MoOF₄(ads) on Mo(110) was studied in detailed balance with unit sticking on RPBE//rev-vdW-DF2 (remark: the same calculation in rev-vdW-DF2 missed its lab check on binding energies), where its lg(k_des/s⁻¹) at T = 200 °C equals -3.1, its lg(k_des/s⁻¹) at T = 300 °C equals 0.5 and its lg(k_des/s⁻¹) at T = 400 °C equals 3.0.
HN(CH₃)₂(ads) on Ru(10-11) was studied in detailed balance with unit sticking on r²SCAN+rVV10//rev-vdW-DF2 (remark: the same calculation in rev-vdW-DF2 missed its lab check on binding energies), where its lg(k_des/s⁻¹) at T = 200 °C equals -0.3, its lg(k_des/s⁻¹) at T = 300 °C equals 2.7 and its lg(k_des/s⁻¹) at T = 400 °C equals 4.7.
Within detailed balance with unit sticking on optB88-vdW//rev-vdW-DF2, CO₂ adsorbed on Si-terminated t-MoSi₂(112) (remark: the same calculation in rev-vdW-DF2 missed its lab check on binding energies) is found to have a lg(k_des/s⁻¹) at T = 200 °C of 8.0, a lg(k_des/s⁻¹) at T = 300 °C of 9.5 and a lg(k_des/s⁻¹) at T = 400 °C of 10.6.
BH₃(ads) on Rh(211) was studied in detailed balance with unit sticking on RPBE//rev-vdW-DF2 (remark: the same calculation in rev-vdW-DF2 missed its lab check on binding energies), where its lg(k_des/s⁻¹) at T = 200 °C equals -6.3, its lg(k_des/s⁻¹) at T = 300 °C equals -2.3 and its lg(k_des/s⁻¹) at T = 400 °C equals 0.5.
Within detailed balance with unit sticking on rev-vdW-DF2, CH₃N(CH₃)CH₂C(CH₃)O(ads) on NiSi(111) with Ni/Si termination (remark: this method missed its lab check on binding energies) is found to have a lg(k_des/s⁻¹) at T = 200 °C of -7.2, a lg(k_des/s⁻¹) at T = 300 °C of -2.3 and a lg(k_des/s⁻¹) at T = 400 °C of 1.1.